Calculated properties

Calculations on substitutional manganese on the iron site (MnFe) in HfFe4Al8 (I4/mmm, no. 139) (25% Mn substitution) with r²SCAN yield a D(E) averaged from about 0.4 eV below to about 0.4 eV above E_F of 0.460 states/eV per atom, a spin polarisation of the electronic states near the Fermi level of -29.18 %, a total spin magnetic moment of the cell of 6.76 Bohr magnetons and a highest spin moment of any atom of 2.482 Bohr magnetons. Calculations on Mn substituting for Fe in FeZn6 (Fm-3m) (1 in 4) with PBEsol yield a D(E) averaged from about 0.4 eV below to about 0.4 eV above E_F of 0.325 states/eV per atom, a spin polarisation of the electronic states near the Fermi level of 25.51 %, a total spin magnetic moment of the cell of 3.811 Bohr magnetons and a highest spin moment of any atom of 1.644 Bohr magnetons. With rev-vdW-DF2, we obtain for MoNbSe4 (Pmma) a D(E) averaged from about 0.4 eV below to about 0.4 eV above E_F of 0.582 states/eV per atom. Calculations on YNpSb2 (P4/mmm) with PBEsol yield a D(E) averaged from about 0.4 eV below to about 0.4 eV above E_F of 1.918 states/eV per atom, a spin polarisation of the electronic states near the Fermi level of 91.17 % and a highest spin moment of any atom of 3.592 Bohr magnetons. With HSE06, we obtain for barium ferroniobate (P4/mmm, no. 123) (remark: not the ground state) a D(E) averaged from about 0.4 eV below to about 0.4 eV above E_F of 0.012 states/eV per atom and a highest spin moment of any atom of 4.180 Bohr magnetons. With r²SCAN, we obtain for substitutional silver on the tantalum site (AgTa) in TaIrSi (Pnma, no. 62) (12.5% Ag substitution) a D(E) averaged from about 0.4 eV below to about 0.4 eV above E_F of 0.370 states/eV per atom. With r²SCAN, we obtain for substitutional lead on the silicon site (PbSi) (4-fold site) in Sr2MgPd4Si3 (P-4m2, no. 115) (1/12 substitution) a D(E) averaged from about 0.4 eV below to about 0.4 eV above E_F of 0.483 states/eV per atom. Calculations on neutral antisite tin on the platinum sublattice (SnPt) (site 2 of 5) in Pt12GaSn3 (P4/mmm, no. 123) (supercell of 32 atoms) with r²SCAN+SOC yield a D(E) averaged from about 0.4 eV below to about 0.4 eV above E_F of 0.447 states/eV per atom. With r²SCAN, we obtain for neutral antisite indium on the zinc sublattice (InZn) in Ag3Zn3In (P63/m, no. 176) (supercell of 28 atoms) a D(E) averaged from about 0.4 eV below to about 0.4 eV above E_F of 0.221 states/eV per atom. Calculations on Hf4CrN3 (P63/mmc, no. 194) with r²SCAN yield a D(E) averaged from about 0.4 eV below to about 0.4 eV above E_F of 0.388 states/eV per atom, a spin polarisation of the electronic states near the Fermi level of 23.63 % and a highest spin moment of any atom of 3.054 Bohr magnetons. With GAM, we obtain for substitutional tin on the gallium site (SnGa) in Sc2Ni4GaGe3 (P-4m2, no. 115) (1/4 substitution) a D(E) averaged from about 0.4 eV below to about 0.4 eV above E_F of 0.632 states/eV per atom. Calculations on Mn substituting for Fe in Fe2Co3Pt4 (C2/m) (12.5% Mn) with r²SCAN yield a D(E) averaged from about 0.4 eV below to about 0.4 eV above E_F of 0.562 states/eV per atom, a spin polarisation of the electronic states near the Fermi level of -50.27 %, a total spin magnetic moment of the cell of 55.6 Bohr magnetons and a highest spin moment of any atom of 3.898 Bohr magnetons. With PBEsol, we obtain for substitutional lutetium on the gold site (LuAu) in L12 AuCu3 (1/8 substitution) a D(E) averaged from about 0.4 eV below to about 0.4 eV above E_F of 0.312 states/eV per atom. Calculations on P substituting for C (next to 1 Mo and 3 Si) in WMoSi3C5 (R3m) (1 in 20) with PBEsol (remark: doubtful: the average over energy may be far from the value at the Fermi level itself, and can even change the other way) yield a D(E) averaged from about 0.4 eV below to about 0.4 eV above E_F of 0.371 states/eV per atom. With r²SCAN, we obtain for substitutional iridium on the palladium site (IrPd) in B2 MnPd (1/16 substitution) a D(E) averaged from about 0.4 eV below to about 0.4 eV above E_F of 0.438 states/eV per atom, a total spin magnetic moment of the cell of 0.000 Bohr magnetons and a highest spin moment of any atom of 4.274 Bohr magnetons. Calculations on substitutional nickel on the palladium site (NiPd) (site 3 of 7) in Pd13Cu3 (Amm2, no. 38) (1/26 substitution) with r²SCAN yield a D(E) averaged from about 0.4 eV below to about 0.4 eV above E_F of 1.208 states/eV per atom, a spin polarisation of the electronic states near the Fermi level of -20.40 %, a total spin magnetic moment of the cell of 6.021 Bohr magnetons and a highest spin moment of any atom of 1.159 Bohr magnetons.